Calculations on the (100) facet of Ga$_{3}$Co (P4$_{2}$/mnm, no. 136) (d$_{slab}$ = 9.4 Å) with PBE yield a mean nearest-neighbor separation of 2.383 Å, a separation of the film's two opposite outermost atomic planes of 8.179 Å and a shortest interatomic distance d$_{min}$ of 2.318 Å.
With PBE, we obtain for the (11$\bar{2}$0) facet of AlInO$_{3}$ (R3m, no. 160) (d$_{slab}$ = 9.8 Å) a mean nearest-neighbor separation of 1.909 Å, a separation of the film's two opposite outermost atomic planes of 8.801 Å and a shortest interatomic distance d$_{min}$ of 1.726 Å.
Calculations on the (010) facet of TaTiSi$_{4}$ (Amm2, no. 38) (d$_{slab}$ = 7.1 Å) with PBE yield a mean nearest-neighbor separation of 2.477 Å, a separation of the film's two opposite outermost atomic planes of 5.922 Å and a shortest interatomic distance d$_{min}$ of 2.359 Å.
Calculations on the (100) facet of AlCuAg (Imm2, no. 44) (d$_{slab}$ = 9.1 Å) with r2SCAN yield a mean nearest-neighbor separation of 2.562 Å, a separation of the film's two opposite outermost atomic planes of 7.737 Å and a shortest interatomic distance d$_{min}$ of 2.444 Å.
With PBEsol, we obtain for a (0001)-oriented film of Sb (approximately 11 Å thick, with Bi on the outermost Sb sites) a mean nearest-neighbor separation of 2.950 Å, a vertical distance between the top and bottom atoms of 9.014 Å and a nearest-neighbor distance between a substituted site and the rest of the film of 2.969 Å.
Calculations on a sheet of Al2SeS (P3m1) (1 layer) with PBE+D3(BJ) yield a mean nearest-neighbor separation of 2.384 Å, a vertical distance between the top and bottom atoms of 4.820 Å and a lattice parameter a of 3.638 Å.
Calculations on the (11-20) surface of ScAlO3 (R3c) (7.7 Å film) with PBE yield a mean nearest-neighbor separation of 1.886 Å, a separation of the film's two opposite outermost atomic planes of 6.717 Å and a shortest interatomic distance d$_{min}$ of 1.810 Å.
Calculations on a 2D form of WTaSe$_{4}$ (C2/m, no. 12) (1 ML) with PBE+D3(BJ) yield a mean nearest-neighbor separation of 2.558 Å, a vertical distance between the top and bottom atoms of 3.407 Å, a lattice parameter a of 3.366 Å and a lattice parameter b of 5.843 Å.
With PBEsol, we obtain for PbSiO$_{3}$ (Pm$\bar{3}$m, no. 221) a mean nearest-neighbor separation of 2.010 Å, a lattice parameter a of 3.712 Å and a Si–neighbour distance averaged over the 6 closest atoms of 1.856 Å.
With PBEsol, we obtain for the (101) facet of CuAl2-type Sn$_{2}$Fe (d$_{slab}$ = 10.2 Å) (remark: not the ground state) a mean nearest-neighbor separation of 2.591 Å, a separation of the film's two opposite outermost atomic planes of 8.877 Å and a shortest interatomic distance d$_{min}$ of 2.462 Å.
With PBEsol, we obtain for the (100) facet of TiSe (Pnma, no. 62) (d$_{slab}$ = 12.8 Å) (remark: doubtful: the cells may differ in a second way, such as a distortion that only some of them made, so their differences needn't come from the stated change) a mean nearest-neighbor separation of 2.534 Å, a separation of the film's two opposite outermost atomic planes of 12.46 Å and a shortest interatomic distance d$_{min}$ of 2.497 Å.
Calculations on the (010) surface of WMo2 (Fmmm) (4.4 Å film) with PBEsol yield a mean nearest-neighbor separation of 2.558 Å, a separation of the film's two opposite outermost atomic planes of 2.042 Å and a shortest interatomic distance d$_{min}$ of 2.549 Å.
Calculations on the (11$\bar{2}$0) facet of NbZrSi$_{2}$ (R$\bar{3}$m, no. 166) (d$_{slab}$ = 5.6 Å) with PBE yield a mean nearest-neighbor separation of 2.538 Å, a separation of the film's two opposite outermost atomic planes of 4.048 Å and a shortest interatomic distance d$_{min}$ of 2.454 Å.
Calculations on the (001) facet of valentinite (Sb$_{2}$O$_{3}$) (d$_{slab}$ = 5.4 Å) with PBEsol yield a mean nearest-neighbor separation of 1.989 Å, a separation of the film's two opposite outermost atomic planes of 4.774 Å and a shortest interatomic distance d$_{min}$ of 1.981 Å.
With PBE+D3(BJ), we obtain for a 2D form of TaHfSe$_{2}$Te$_{2}$ (Pm, no. 6) (3-layer-thick film) a mean nearest-neighbor separation of 2.681 Å, a vertical distance between the top and bottom atoms of 16.25 Å and an average interlayer distance d of 6.381 Å.
With PBE, we obtain for MgKF$_{3}$ fluoroperovskite (remark: doubtful) a mean nearest-neighbor separation of 2.193 Å.